Crystal & Symmetry & System & Functional & Defect formation enthalpy ΔH$_f$ [eV] \\
\hline
Ge9Si7 & Cm & neutral Si vacancy (site 1 of 7), 48-atom cell, Si-rich & PET-MAD-S 1.6 (machine-learned potential) & 2.88 \\